First-principles data

## pristine β-Si3N4(0001), C atom (bonded to H, 2 C and Zr) of intact adsorbed ZrCp(NMe2)3, areal coverage of 0.67 per square nanometer
r2SCAN+rVV10 results
remark: the surface is metastable, as it has a lower form; partly dissociated, with a bond stretched by over 18%
bond length C-H: 1.10 Å
bond length C-C: 1.47 Å
bond length C-Zr: 2.54 Å
height above the adsorbate-free surface's top heavy atom: 3.5 Å

## bare hexagonal La2O3(0001) surface, C atom (bonded to 2 H, C and S) of intact adsorbed EtSH, areal coverage of 0.83 per square nanometer
r2SCAN+rVV10 results
remark: at best metastable, as a reacted form is lower
bond length C-H: 1.09 Å
bond length C-C: 1.52 Å
bond length C-S: 1.83 Å
height above the adsorbate-free surface's top heavy atom: 2.7 Å

## hydroxylated α-Al2O3(0001), with 15.3 bridging OH per nm², C atom (in C6H14AlO2; bonded to H, O and 2 C; one of 2 alike) of the adsorbed product of the step O-H* + Al(OiPr)3 → O-Al(OiPr)2* + iPrOH, coverage 0.73 per nm²
r2SCAN+rVV10 results
remark: the product may have lower forms
bond length C-H: 1.10 Å
bond length C-O: 1.41 Å
shortest bond length C-C: 1.52 Å
longest bond length C-C: 1.53 Å
height above the adsorbate-free surface's top heavy atom: 3.4 Å

## Si(100)-(2×1) with every dimer capped by one OH and one H, the OH groups aligned on one side of the row, C atom (in C2H2; bonded to H and C, and to Si of the surface; one of 2 alike) of reacted C2H2 (inserted into a surface Si-Si bond), areal coverage of 0.85 per square nanometer
r2SCAN+rVV10 results
remark: the surface is metastable, as it has a lower form; other products may be lower
bond length C-H: 1.10 Å
bond length C-C: 1.34 Å
bond length C-Si (to the surface): 1.87 Å
height above the adsorbate-free surface's top heavy atom: 0.0 Å